DFT results

hybrid DFT (HSE06) gives a (10-10)-oriented film of Mg5Bi (~8 Å thick ({11-20} of the parent hexagonal lattice), outermost Mg replaced by Al) a theoretical electronic band gap of 0.00 eV.